First-principles data

TiNa2Cs2Te4 in P42/mcm, no. 132
functional: r2SCAN meta-GGA
calculated density: 3.71 g/cm³
decomposition energy ΔEd (compound minus competing phases): 3 meV per atom
cohesive energy: 3.07 eV per atom

CdCuYTe3 in R3m, no. 160
functional: r2SCAN+rVV10
calculated density: 5.98 g/cm³
decomposition energy ΔEd (compound minus competing phases): 37 meV per atom
cohesive energy: 3.74 eV per atom

UCaBa2O6 in P21/c, no. 14
functional: r2SCAN meta-GGA
calculated density: 6.58 g/cm³
decomposition energy ΔEd (compound minus competing phases): -52 meV per atom
cohesive energy: 6.26 eV per atom

VLiNa2O4 in Pc, no. 7
functional: r2SCAN meta-GGA
calculated density: 2.67 g/cm³
decomposition energy ΔEd (compound minus competing phases): 0 meV per atom
cohesive energy: 4.89 eV per atom